Relaxed structures from a DFT study of the aqueous cleavage of the Si-N bond of Si(OSi(OH)3)(OH)2-NHSiH3 (a cluster model of nitride with silica on it) by H2F3⁻; 3 further explicit waters

They can include metastable forms and fragments. Learned potentials proposed many of the starting structures.

The reactants' complex (3 F, 17 H, 1 N, 9 O and 3 Si atoms, charge -1, singlet), relaxed in B3LYP-D4 in a continuum of water:
33
pbc="F F F"
O -3.178 0.209 -0.473
Si -1.689 0.847 -0.607
O -1.556 1.425 -2.116
O -1.501 1.98 0.56
O -0.544 -0.311 -0.379
Si 0.461 -1.168 0.543
O 0.165 -2.757 0.427
O 0.595 -0.599 2.047
N 2.086 -0.984 -0.209
Si 2.445 -1.865 -1.771
F -3.337 -1.286 1.712
F 2.362 1.487 -0.759
F -2.268 -3.275 1.297
O 0.946 1.848 -2.914
O -1.661 0.451 2.961
O 0.967 2.867 0.942
H -3.343 -0.347 0.329
H 2.226 0.088 -0.414
H -0.578 2.347 0.708
H -0.729 -3.064 0.727
H -0.222 -0.201 2.478
H 2.817 -1.21 0.482
H 3.652 -1.224 -2.326
H 1.262 -1.666 -2.626
H 2.672 -3.281 -1.435
H -0.633 1.622 -2.45
H -2.783 -2.339 1.498
H 1.519 1.742 -2.105
H 1.108 2.751 -3.227
H -1.721 1.168 2.295
H -2.332 -0.203 2.657
H 1.251 2.6 1.83
H 1.542 2.346 0.316

The products' complex (3 F, 17 H, 1 N, 9 O and 3 Si atoms, charge -1, singlet), relaxed in B3LYP-D4 in a continuum of water:
33
pbc="F F F"
O -3.153 1.307 0.711
Si -3.377 0.57 -0.718
O -2.852 1.418 -2.004
O -5.002 0.39 -0.809
O -2.646 -0.895 -0.724
Si -1.379 -1.895 -0.695
O -0.917 -2.322 0.791
O -0.151 -1.325 -1.585
N 1.998 -0.245 -0.01
Si 3.766 -0.643 0.051
F -1.897 -3.272 -1.356
F 0.424 -0.646 2.148
F -0.469 0.874 -2.732
O 2.59 -1.234 3.559
O -0.652 1.683 1.462
O 0.799 2.159 -0.871
H -2.207 1.453 1.015
H 1.454 -0.817 -0.687
H -5.379 0.059 -1.638
H -0.399 -1.672 1.361
H -0.279 -0.456 -2.105
H 1.498 -0.388 0.906
H 4.293 -0.38 -1.302
H 3.862 -2.067 0.421
H 4.359 0.25 1.063
H -1.92 1.235 -2.334
H 1.79 0.741 -0.291
H 1.763 -1 3.071
H 3.038 -0.388 3.702
H -0.145 1.917 0.652
H -0.264 0.825 1.766
H 0.323 1.75 -1.648
H 1.133 3.017 -1.169

An intermediate (3 F, 17 H, 1 N, 9 O and 3 Si atoms, charge -1, singlet), relaxed in B3LYP-D4 in a continuum of water:
33
pbc="F F F"
O -3.4 0.975 -0.459
Si -1.832 1.174 -0.893
O -1.929 1.891 -2.35
O -1.107 2.114 0.243
O -1.009 -0.221 -1.028
Si -0.329 -1.385 -0.056
O -0.589 -2.984 -0.446
O 0.789 -0.901 1.077
N 1.19 -1.472 -1.331
Si 2.714 -2.221 -0.742
F -1.625 -1.361 1.059
F 0.409 2.081 -3.555
F 1.993 1.153 -2.191
O 1.531 1.725 0.397
O -1.78 1.784 2.904
O 0.019 -0.178 3.567
H -3.576 0.515 0.375
H 0.852 -1.953 -2.171
H -0.109 2.056 0.306
H -1.329 -3.388 0.031
H 0.453 -0.715 1.993
H 1.403 -0.507 -1.648
H 2.394 -3.329 0.178
H 3.512 -1.169 -0.086
H 3.439 -2.745 -1.923
H -1.081 1.994 -2.851
H 1.183 1.632 -2.898
H 1.44 0.806 0.731
H 1.78 1.602 -0.548
H -2.692 1.457 2.935
H -1.595 1.927 1.945
H -0.667 0.514 3.381
H -0.451 -0.872 4.053
